Computed values

According to DFT (r2SCAN), the random-alloy phase of Zr<sub>3</sub>Si<sub>0.75</sub>As<sub>0.25</sub> [P4<sub>2</sub>/n] has a formation energy of -0.7 eV per atom.